Calculated properties

1. Bi4Na5 in I4/mmm: r2SCAN+rVV10 mass density 6.08 g/cm^3, formation energy ΔEcp relative to the most competing phases 67 meV/atom, E_coh 2.11 eV per atom, DOS at EF 0.34 per eV per atom
2. SeSiTh in I4/mmm: r2SCAN+rVV10 mass density 8.01 g/cm^3, E_coh 5.99 eV per atom, DOS at EF 0.14 per eV per atom [experiment: SeSiTh (tetragonal, P4/nmm): density 7.99 g/cm³ (X-ray density)]
3. CdSb2Se in P63mc: r2SCAN+rVV10 mass density 5.83 g/cm^3, formation energy ΔEcp relative to the most competing phases 110 meV/atom, E_coh 2.66 eV per atom
4. C2F3KO3 in P1: r2SCAN mass density 2.19 g/cm^3, formation energy ΔEcp relative to the most competing phases 31 meV/atom, E_coh 4.86 eV per atom
5. KNi2Te4Y in P4mm: r2SCAN+rVV10 mass density 6.26 g/cm^3, formation energy ΔEcp relative to the most competing phases 234 meV/atom, E_coh 3.84 eV per atom, DOS at EF 0.52 per eV per atom
6. H2NaPd in P4/mmm: PBEsol mass density 5.10 g/cm^3, DOS at EF 0.13 per eV per atom
7. PbInSeI in P63mc: r2SCAN mass density 6.23 g/cm^3, formation energy ΔEcp relative to the most competing phases 61 meV/atom, E_coh 2.82 eV per atom
8. KBaAlF6 in F-43m: r2SCAN mass density 4.06 g/cm^3, formation energy ΔEcp relative to the most competing phases 2 meV/atom, E_coh 5.16 eV per atom
9. O7Tl4V2 in R-3m: r2SCAN+rVV10 mass density 5.98 g/cm^3, formation energy ΔEcp relative to the most competing phases 86 meV/atom, E_coh 4.82 eV per atom [experiment: O7Tl4V2 (phase not stated): density 8.21 g/cm³ (292 K)]
10. Al2O7Sb2Sr in R32: r2SCAN mass density 4.26 g/cm^3, formation energy ΔEcp relative to the most competing phases 25 meV/atom, E_coh 5.36 eV per atom
11. InLi2Mg2 in R3m, spin polarisation off: r2SCAN mass density 2.99 g/cm^3, DOS at EF 0.251 per eV per atom
12. Ag2CdZn in Fm-3m: r2SCAN mass density 9.50 g/cm^3, formation energy ΔEcp relative to the most competing phases 42 meV/atom, E_coh 2.09 eV per atom, DOS at EF 0.25 per eV per atom